Formula & System & Functional & Remark & Result \\
\hline
Si dangling bond (backed by two Si and one O) with added Cl near the interface of SiO2 on Si0.75Ge0.25(001) strained to Si & 0.8 angstroms inside the Si₀.₇₅Ge₀.₂₅ from interface 2 & HSE06 & one site in one model; the site was built around H, so may be tight; a lower structure may be missing; not checked against measurements & passivation reaction energy (negative if exothermic) exchanging atoms with Cl2 molecules (Fermi level at mid-gap of Si0.75Ge0.25) -1.38 eV; passivation reaction energy (negative if exothermic) from HCl, releasing 1/2 H2 (Fermi level at mid-gap of Si0.75Ge0.25) -0.40 eV \\
an O vacancy with added Cl near the interface of Al2O3 on Al0.25Ga0.75N(0001) & 0.8 Å into the amorphous Al2O3 from interface 1, the Ga face, (0001), of Al0.25Ga0.75N against Al2O3 & r²SCAN & one site in one model; a nearby site is lower; a lower state of another sort isn't counted; a lower structure may be missing; not checked against measurements & passivation reaction energy (negative if exothermic) exchanging atoms with Cl2 molecules (Fermi level at mid-gap of Al0.25Ga0.75N) -1.38 eV; passivation reaction energy (negative if exothermic) from HCl, releasing 1/2 H2 (Fermi level at mid-gap of Al0.25Ga0.75N) -0.41 eV \\